Simulation summary

A Zn atom (bonded to 4 O; 2.29 Å from the defect) at an O vacancy holding one H (charge -1; as H on metal; the missing O was bonded to 3 In and 1 Zn; nearest metals In at 1.7 Å, In at 2.1 Å, In at 2.5 Å, In at 2.7 Å and Zn at 3.7 Å) in amorphous In-Ga-Zn-O (In:Ga:Zn = 3:1:2) was studied in r²SCAN (remark: such values missed their lab check; a learned potential made the glass; it may ionize in a larger cell; metals trap two of the electrons, and in HSE06 such forms are almost never as stable as charge +1), where its quadrupole coupling C_Q of ⁶⁷Zn equals -22.3 MHz and its field-gradient asymmetry η equals 0.54.
3 Sn atoms clustered on an α-cristobalite SiO₂(101) surface having 4.9 single surface hydroxyls (one OH per Si) per nm² (lowest-energy flat-lying configuration) was studied in r²SCAN+rVV10 (remark: the flat form isn't level), where its shortest Sn-Sn distance within the cluster equals 2.68 Å, its shortest distance to a surface H atom equals 2.95 Å, its net Bader charge on the cluster equals 0.15 e, its net Hirshfeld spin moment on the cluster equals 0.1 μB and its adhesion energy against the free cluster frozen in this shape (positive if bound) equals 0.61 eV.
the gas-phase dissociation GeMe2(NH2) → GeMe(NH2) + CH3 was studied in r²SCAN-D4//ωB97X-D3(BJ) (remark: not checked against measurements), where its bond dissociation energy at 0 K equals 1.46 eV.
Sb_{Cd} in zinc-blende cadmium monosulfide (space group F4̄3m) was studied in HSE (remark: a charge may not be stable), where its emission width at 300 K (electron capture at charge +2) equals 0.42 eV.
the Ir-on-Al point defect in the 52.2° asymmetric (3 4̄ 0)//(2 1̄1 10) Σ75 grain boundary of IrAl (CsCl structure) (minimum-energy configuration among those tested, 1.49 antisite atoms/nm²) was studied in PBEsol + Landauer transport (remark: the same calculation in r2SCAN missed its lab check on pure metals' clean boundaries; a lower structure may exist; may not be converged), where its specific resistance equals 7.92 fΩ m², its mean electron reflection probability equals 72.0 % and its Landauer conductance per area equals 0.09100 ×10¹⁵ S/m².
tetragonal (P42/nmc) ZrO2 with Al on 6.25% of the cation sites and compensating vacancies on 1.56% of the O sites (clamped to the polar phase's (111) plane at -3% biaxial strain, in its own lowest orientation, one quasi-random Zr30Al2O63 cell) was studied in r²SCAN+rVV10, where its mean Bader charge of Al equals 2.59 e, its mean Bader charge of Zr equals 2.69 e and its mean Bader charge of O equals -1.36 e.
gaseous NbH3 (name: niobium trihydride) was studied in binary-encounter-Bethe (BEB) theory on Hartree-Fock orbitals with an ωB97M-V threshold (remark: not checked against measurements; Hartree-Fock's electronic state may differ from DFT's; a structure keeps a stray imaginary mode), where its total electron-impact ionization cross section at 70 eV equals 7.27 Å², its total electron-impact ionization cross section at 100 eV equals 6.80 Å², its total electron-impact ionization cross section at 200 eV equals 5.16 Å², its total electron-impact ionization cross section at 500 eV equals 2.94 Å² and its total electron-impact ionization cross section at 1000 eV equals 1.76 Å².
Within r²SCAN+rVV10 with PBEsol's Born charges and ε∞, rutile-structured TiO₂ with Al-for-Ti and F-for-O substitutions (1 and 1, respectively, per 8-f.u. supercell) (lowest-energy configuration found, relaxed at zero stress, space group Cm, ideal rutile axes a ≤ b, single domain, clamped, 0 K) (remark: this method missed its lab check; undoped rutile TiO2 comes out much too soft) is found to have a permittivity between fields of ±1 MV/cm (along c) of 111, a polarization induced by 1 MV/cm (along c, in the stiffer sense) of 9.15 μC/cm², an energy density stored at 1 MV/cm (along c, in the stiffer sense) of 4.33 J/cm³, a polarization induced by 1 MV/cm (along c, in the softer sense) of 10.32 μC/cm² and an energy density stored at 1 MV/cm (along c, in the softer sense) of 5.07 J/cm³.
Within HISS, Li on In's site in zinc-blende InP (space group F-43m) (net spin 0 μB at charge 0 and 1 μB at charge -1) is found to have a mass-weighted displacement ΔQ between the charge states (0/-1) of 11.32 amu^½ Å and a largest displacement of an atom between the charge states (0/-1) of 1.01 Å.
Within r²SCAN-D4/SMD//B3LYP-D4 with no outer waters, the aqueous equilibrium [Ce(SO4)(H2O)7]⁺ + SO4²⁻ ⇌ [Ce(SO4)2(H2O)6]⁻ + H2O (ligand, in any protonation state: sulfate) (remark: the same calculation in ωB97M-V/SMD missed its lab check; the method's mean absolute error on like measurements is 8.8 log units; Ce's f orbital was held fixed, which can move it by several kJ/mol) is found to have a log10 of the binding constant at 25 °C of 10.4.
Within PBE0-D3(BJ)//ωB97X-D3(BJ), the gas-phase dissociative ionization e⁻ + tBuCHO → (CH3)2CCHO + CH3⁺ + 2 e⁻ (parent molecule: 2,2-dimethylpropanal) is found to have a thermochemical threshold energy at 0 K of 12.95 eV.
The band of the wag of SiH2 bonded to Cl and Si (one mode per cell) at the reacting site after the step SiH2Cl2(g) → SiH2Cl* + Cl* (at the two atoms of one dimer (bare Si and bare Si)) on Si(001)-2×1 with adsorbed H on all spectator sites (in-plane cell area of 2.4 nm²) was studied in r²SCAN+rVV10 (remark: the product may have lower forms), where its harmonic wavenumber equals 802 cm-1 and its harmonic wavenumber with D in place of H equals 609 cm-1.